crystal & case & method & remark & result \\
\hline
baddeleyite (ZrO$_2$) & N dopant on an O site adjacent to a Sc dopant on a Zr site, charge state -1, total spin 1/2, O site with CN = 4 (avg. O–Zr 2.21 Å), point group ≈ C1 & HSE & this charge is never the stable one & N↑ − N↓ summed over all N atoms 0.81 electrons; N↑ − N↓ summed over all O atoms 0.18 electrons; N↑ − N↓ summed over all Sc atoms 0.02 electrons; N↑ − N↓ summed over all Zr atoms -0.01 electrons \\
sinoite (Si$_2$N$_2$O) & Sc dopant on a Si site, net charge +1, spin quantum number 1, approx. C1 local symmetry & HSE & - & N↑ − N↓ summed over all N atoms 1.88 electrons; N↑ − N↓ summed over all O atoms 0.14 electrons; N↑ − N↓ summed over all Sc atoms -0.01 electrons; N↑ − N↓ summed over all Si atoms -0.01 electrons \\